| Formula | Symmetry | Functional | Result |
|---|---|---|---|
| Ba3In3N5 | C2/c, no. 15 | DFT-r2SCAN | magnetic moment per atom 0.00 μB/atom |
| Y6In2N | Fm-3m, no. 225 | DFT-r2SCAN | bulk modulus K 63 GPa |
| Cs2Sb4S7 | C2/c | perturbation theory (r²SCAN) | electronic dielectric constant supplied to AMSET 6.3 |
| Cs2AgAlCl6 | Fm-3m, no. 225 | DFT-r2SCAN | magnetic moment per atom 0.00 μB/atom |